First-principles data

compound, space group, system, functional, remark, highest phonon wavenumber at q = 0 (without LO–TO splitting) [cm⁻¹]
AsCa3Na3Sb2, "P-62m, hexagonal", -, PBEsol, without LO-TO splitting, 228
InLuS2, "R3m, rhombohedral", -, r2SCAN, without LO-TO splitting, 282
MgPb3SnTe5, "R3m, rhombohedral", -, PBEsol, without LO-TO splitting, 198
GeNi2SiTi2, "R3m, rhombohedral", on the lattice of Ti2Pt2GeSi, SevenNet-l3i5 (machine-learned potential), without LO-TO splitting, 238
AlBa2O6Ta, "Fm-3m, cubic", -, MACE-MPA-0+D3(BJ) (machine-learned potential), without LO-TO splitting, 762
HfV3, Fm-3m, -, PBEsol, without LO-TO splitting, 230
AlCuSe4Sn, "I-4, tetragonal", -, r2SCAN, without LO-TO splitting, 348
Pb3PtSeTe3, "R3m, rhombohedral", -, SevenNet-l3i5 (machine-learned potential), doubtful: it relaxed to a cell whose proportions differ from the given one's by over 8%; without LO-TO splitting, 140
NiS2SeSn, "C2/m, monoclinic", -, r2SCAN+rVV10, without LO-TO splitting, 389
C3GaNSn3, "Pm, monoclinic", -, HSE06, without LO-TO splitting, 718
CuHfHgNaSSe3, "P1, triclinic", -, SevenNet-0 (machine-learned potential), without LO-TO splitting, 332
AgGa2AsS2, I-4m2, at 1 GPa, PBEsol, without LO-TO splitting, 343
PbSn, R-3m, -3% uniaxial strain along [1-100], PBEsol, without LO-TO splitting, 161
As2BaCrNi, "I-4m2, tetragonal", +2.4% biaxial strain in the (100) plane, PBEsol, without LO-TO splitting, 296
AlAs3Ga2InSb, "Cm, monoclinic", -1% biaxial strain in the (100) plane, PET-OMat-S (machine-learned potential), without LO-TO splitting, 347
CrF6, R-3, at 2 GPa, rVV10, without LO-TO splitting, 677
O3Sr2Zn, "Immm, orthorhombic", -, LDA, without LO-TO splitting, 566
Ge7C, Pmm2, -, LDA, without LO-TO splitting, 602
Hf4RhIn, P4/mmm, -, HSE06, without LO-TO splitting, 173
Na2P2Si, "Ibam, orthorhombic", -, r2SCAN, without LO-TO splitting, 502
O8Zn2Zr3, "C2/m, monoclinic", -, PBEsol, without LO-TO splitting, 657
CaO6PbSrZr, "R3, rhombohedral", -0.8% uniaxial strain along [1-100], PBEsol, without LO-TO splitting, 694
CaGe4O9, C2, +1% biaxial strain in the (010) plane, r2SCAN, without LO-TO splitting, 897
AsPdRu, "F-43m, cubic", -, optB86b-vdW, without LO-TO splitting, 240
CoLaNiP2, "I-4m2, tetragonal", +2% biaxial strain in the (001) plane, PBEsol, without LO-TO splitting, 346
PS3Sb2Sc6, "C2/m, monoclinic", -, PET-OMAD-S (machine-learned potential), without LO-TO splitting, 322
AgGa2Zr, "P4/mmm, tetragonal", -, r2SCAN, without LO-TO splitting, 222
CdK2O4Ti, "I-4, tetragonal", -, r2SCAN+D3(BJ)-ATM, without LO-TO splitting, 761
Ge5STe4, R3m, -, PBEsol, doubtful: it relaxed to a cell whose proportions differ from the given one's by over 8%; without LO-TO splitting, 281
CdZnSi2As4, I-4, -1% biaxial strain in the (100) plane, PBE0, without LO-TO splitting, 409
In3Al2Sb2As3, R3m, -, PBEsol, without LO-TO splitting, 353
AsBaHMg, "P4/nmm, tetragonal", -, HSE06, without LO-TO splitting, 819